- reaction Mo(N(CH3)2)* → Mo* + N(CH3)2* on Mo/Si-terminated tetragonal MoSi2(110): RPBE//rev-vdW-DF2 forward barrier Ea,fwd, referenced to the adsorbed reactant 1.30 eV
- Si3H8(a) → SiH3SiHSiH3(a) + H(a) on Si-terminated t-WSi2(112) predosed to a coverage of 12.9 O atoms/nm², cell cross-section 1.24 nm^2: RPBE//rev-vdW-DF2 (remark: the surface itself rearranges; it may split as it lands; may include a further rebuilding of the surface; the reactant is unbound in this method, so this means little) forward barrier Ea,fwd, referenced to the adsorbed reactant 1.46 eV
- the reaction CH2C* → CH2* + C* on Si/Ti-terminated Ti5Si3(0001): r2SCAN+rVV10//rev-vdW-DF2 (remark: the same calculation in rev-vdW-DF2 missed its lab check; run without spin, with rev-vdW-DF2's change with spin added; the program warned about an electronic state; an adsorbed atom has sunk below the surface) forward barrier Ea,fwd, referenced to the adsorbed reactant 0.19 eV
- reaction AlH3(N(CH3)3)* → AlH2(N(CH3)3)* + H* on Al-terminated Al3Ta(110) precovered with 7.2 CH3 per nm², cell cross-section 1.4 nm^2: r2SCAN+rVV10//rev-vdW-DF2 (remark: the same calculation in rev-vdW-DF2 missed its lab check on clean surfaces' barriers; an adsorbed state may be short-lived; the layer has a lower arrangement that the search missed; only an estimate, as no saddle converged) forward barrier Ea,fwd, referenced to the adsorbed reactant 0.10 eV
- reaction HCOOH* → CHOH* + O* on Ru(0001) precovered with 1.3 DMPD per nm², 1.59 nm² cell, dmpd: 2,4-dimethylpentadienyl: rev-vdW-DF2 (remark: this method missed its lab check on clean surfaces' barriers) forward barrier Ea,fwd, referenced to the adsorbed reactant 0.63 eV
- the reaction SiCl4* → SiCl3* + Cl* on Si-terminated IrSi(011) (axes b < a < c) precovered with 19.1 Ir per nm², 1.57 nm² cell: RPBE//rev-vdW-DF2 (remark: the surface itself rearranges; the reactant is unbound in this method, so this means little) forward barrier Ea,fwd, referenced to the adsorbed reactant 0.55 eV
- AlHCl2* → AlCl2* + H* on the Al-terminated NiAl(100) surface: rev-vdW-DF2 (remark: this method missed its lab check) forward barrier Ea,fwd, referenced to the adsorbed reactant 0.40 eV, ETS relative to the gas-phase reactant -2.19 eV
- reaction Rh(CH2CHCH2)(CO)* → Rh(CH2CHCH2)* + CO* on Si-terminated MnP-type RhSi(011) (axes b < a < c) precovered with 6.3 Cl per nm², cell cross-section 1.58 nm^2: optB88-vdW//rev-vdW-DF2 (remark: the same calculation in rev-vdW-DF2 missed its lab check on clean surfaces' barriers; the barrier may be far too high, as the path may not begin at the reactant's lowest pose) forward barrier Ea,fwd, referenced to the adsorbed reactant 0.98 eV, activation energy of the reverse reaction from the separately adsorbed products 1.13 eV
- the reaction CH3CH2I* → C2H5* + I* on Rh(111) precovered with 1.9 (Cp) per nm², 1.57 nm² cell: RPBE//rev-vdW-DF2 (remark: the reactant is unbound in this method, so this means little) forward barrier Ea,fwd, referenced to the adsorbed reactant 0.53 eV
- NiSi(010) surface step SiHCH2CHCH2(ad) → SiCH2CHCH2(ad) + H(ad) (Ni/Si-terminated, cell edges b < a < c): rev-vdW-DF2 (remark: this method missed its lab check) forward barrier Ea,fwd, referenced to the adsorbed reactant 0.57 eV
- elementary step *PH → *H + *P on the Si-terminated (110) surface of Mo5Si3: rev-vdW-DF2 (remark: this method missed its lab check; the barrier may be too low, as DFT didn't follow the whole path) forward barrier Ea,fwd, referenced to the adsorbed reactant 0.17 eV
- the reaction HCOOH* → HCO* + OH* on Ir(111) precovered with 7.8 CO per nm², 1.03 nm² cell: rev-vdW-DF2 (remark: this method missed its lab check on clean surfaces' barriers; the layer rearranges into a higher form than its reference, and a lower one may exist) forward barrier Ea,fwd, referenced to the adsorbed reactant 0.66 eV, activation energy of the reverse reaction from the separately adsorbed products 0.20 eV, transition-state destabilization relative to the clean surface, both energies referenced to the gas (positive = less stable) 0.51 eV
- the reaction Mo(PhEt)2* → Mo(PhEt)* + PhEt* on Mo(321) precovered with 7.8 H per nm², 1.67 nm² cell, PhEt: ethylbenzene: RPBE//rev-vdW-DF2 (remark: an adsorbate's ring lies on the surface, and has nearly left its metal; DFT didn't follow the whole path) forward barrier Ea,fwd, referenced to the adsorbed reactant 0.41 eV
- reaction Pt(CH3)3(Cp)* → Pt(CH3)3* + (Cp)* on Pt(111): rev-vdW-DF2 (remark: this method missed its lab check; only an estimate, as no saddle converged) forward barrier Ea,fwd, referenced to the adsorbed reactant 0.56 eV, ETS relative to the gas-phase reactant -0.72 eV
- the reaction Al(N(CH3)2)(iPr-amd)* → Al(iPr-amd)* + N(CH3)2* on Al-terminated Ni2Al3(10-11), iPr-amd: N,N'-diisopropylacetamidinate: RPBE//rev-vdW-DF2 forward barrier Ea,fwd, referenced to the adsorbed reactant 0.77 eV
- Ta(CH3)3(NH)Cl2* dissociation into Ta(CH3)2(NH)Cl2* + CH3* on the nitrogen-terminated (10-11) surface of ε-TaN: optB88-vdW//rev-vdW-DF2 (remark: the same calculation in rev-vdW-DF2 missed its lab check) forward barrier Ea,fwd, referenced to the adsorbed reactant 0.10 eV
- AlI3* → AlI2* + I* on F-precovered Al/Ir-terminated IrAl(110) (9.8 F/nm²), cell cross-section 1.02 nm^2: RPBE//rev-vdW-DF2 (remark: the surface itself rearranges; the layer rearranges into a higher form than its reference, and a lower one may exist; an adsorbate has partly split; it may split as it lands; a ligand has nearly left the adsorbed molecule; the layer has a lower arrangement that the search missed; the barrier may be too high, as the path starts above the reactants' lowest state; the saddle has no imaginary mode on a rigid slab; the search may have missed a lower arrangement of the layer; may include a further rebuilding of the surface) forward barrier Ea,fwd, referenced to the adsorbed reactant 0.26 eV
- reaction Si2Cl6* → 2 SiCl3* on Co/Si-terminated CoSi(100) precovered with 13.7 Si per nm², cell cross-section 1.17 nm^2: RPBE//rev-vdW-DF2 (remark: the barrier may be too low, as DFT didn't follow the whole path; DFT didn't follow the whole path; the reactant is unbound in this method, so this means little) forward barrier Ea,fwd, referenced to the adsorbed reactant 0.71 eV
- SiCl4* → SiCl3* + Cl* step on NiSi2(111) with Si termination and 5.2 Cl per nm² preadsorbed, cell cross-section 1.15 nm^2: RPBE//rev-vdW-DF2 (remark: the reactant is unbound in this method, so this means little) forward barrier Ea,fwd, referenced to the adsorbed reactant 1.76 eV
- elementary step Hf(NH3)Br* → Hf(NH2)Br* + H* at the Hf/N-terminated (100) surface of HfN: optB88-vdW//rev-vdW-DF2 (remark: the same calculation in rev-vdW-DF2 missed its lab check; the barrier may be too low, as DFT didn't follow the whole path) forward barrier Ea,fwd, referenced to the adsorbed reactant 0.34 eV
- the reaction CH3CCCHCCHCH* → CHCHCCHC* + CH3C* on Co/Si-terminated CoSi2(110): optB88-vdW//rev-vdW-DF2 (remark: the same calculation in rev-vdW-DF2 missed its lab check) forward barrier Ea,fwd, referenced to the adsorbed reactant 1.09 eV
- the reaction CHC* → CH* + C* on Al/Ru-terminated RuAl(110): rev-vdW-DF2 (remark: this method missed its lab check) forward barrier Ea,fwd, referenced to the adsorbed reactant 1.18 eV
- cleavage of SiHCl3* into SiHCl2* and Cl* on CsCl-structured RuSi(110) with Ru/Si termination and 14.4 preadsorbed Si per nm², cell cross-section 0.97 nm^2: r2SCAN+rVV10//rev-vdW-DF2 (remark: the same calculation in rev-vdW-DF2 missed its lab check on clean surfaces' barriers; the surface itself rearranges) forward barrier Ea,fwd, referenced to the adsorbed reactant 0.95 eV, activation energy of the reverse reaction from the separately adsorbed products 1.36 eV, ETS relative to the gas-phase reactant 0.52 eV
- Si(CH3)3(ads) → Si(CH3)2(ads) + CH3(ads) on Co(0001): optB88-vdW//rev-vdW-DF2 (remark: the same calculation in rev-vdW-DF2 missed its lab check) forward barrier Ea,fwd, referenced to the adsorbed reactant 0.47 eV
- reaction Al(N(CH3)2)3* → Al(N(CH3)2)2* + N(CH3)2* on Al/Sc-terminated Al3Sc(111) precovered with 2.0 acac per nm², 2.03 nm² cell, acac: acetylacetonate: RPBE//rev-vdW-DF2 (remark: the layer rearranges into a higher form than its reference, and a lower one may exist; the reactant is unbound in this method, so this means little) forward barrier Ea,fwd, referenced to the adsorbed reactant 0.75 eV
- the reaction Ni(CH2CHCH2)(Cp)* → Ni(CH2CHCH)(Cp)* + H* on Ni-terminated δ-Ni2Si(100) (axes b < a < c) precovered with 13.4 Si per nm², 1.05 nm² cell: rev-vdW-DF2 (remark: this method missed its lab check on clean surfaces' barriers; the surface itself rearranges) forward barrier Ea,fwd, referenced to the adsorbed reactant 1.60 eV, ETS relative to the gas-phase reactant -0.67 eV
- reaction Cu(CH3)* → Cu* + CH3* on Al/Cu-terminated θ-CuAl2(101): RPBE//rev-vdW-DF2 forward barrier Ea,fwd, referenced to the adsorbed reactant 0.00 eV
- reaction SiH2Cl2* → SiHCl2* + H* on Si-terminated Mo3Si(110) precovered with 3.0 CO per nm², cell cross-section 1.35 nm^2: r2SCAN+rVV10//rev-vdW-DF2 (remark: the same calculation in rev-vdW-DF2 missed its lab check on clean surfaces' barriers; an adsorbed state may be short-lived; it may split as it lands; the top lies below the separated reactants or products) forward barrier Ea,fwd, referenced to the adsorbed reactant 0.14 eV
- surface reaction Mo(NH3)I2(ads) → Mo(NH2)(HI)I(ads) on Mo/N-terminated β-Mo2N(001): r2SCAN+rVV10//rev-vdW-DF2 (remark: the same calculation in rev-vdW-DF2 missed its lab check; the barrier may be far too high, as the path may not begin at the reactant's lowest pose; only an estimate, as no saddle converged) forward barrier Ea,fwd, referenced to the adsorbed reactant 2.71 eV
- reaction CuO(Cp)* → CuO* + (Cp)* on Cu(111): rev-vdW-DF2 (remark: this method missed its lab check) forward barrier Ea,fwd, referenced to the adsorbed reactant 0.61 eV
- the reaction Si2Cl6* → SiCl2SiCl3* + Cl* on Si-terminated C54-TiSi2(111) precovered with 3.7 CH3CH(CH3)O per nm², 1.36 nm² cell: optB88-vdW//rev-vdW-DF2 (remark: the same calculation in rev-vdW-DF2 missed its lab check on clean surfaces' barriers; the surface itself rearranges; the barrier may be too low, as DFT didn't follow the whole path) forward barrier Ea,fwd, referenced to the adsorbed reactant 0.79 eV, ETS relative to the gas-phase reactant -0.02 eV
- CH2CCHCCH2* → CH2CCCCH2* + H* on the Sc/Si-terminated ScSi(010) surface (lattice constants c < a < b): rev-vdW-DF2 (remark: this method missed its lab check) forward barrier Ea,fwd, referenced to the adsorbed reactant 1.33 eV